CrO (space group C2/m), start: HSE06; DFT (HSE06); E<sub>g</sub> (HSE06 starting point for G₀W₀) 3.28 eV
CrSCl (space group #59); DFT (HSE06); E<sub>g</sub> (HSE06 starting point for G₀W₀) 1.94 eV
CsCrS<sub>2</sub> (space group #166), start: HSE06; DFT (HSE06); E<sub>g</sub> (HSE06 starting point for G₀W₀) 2.45 eV
CrAsO4 (space group I41md), start: HSE06; DFT (HSE06); E<sub>g</sub> (HSE06 starting point for G₀W₀) 2.10 eV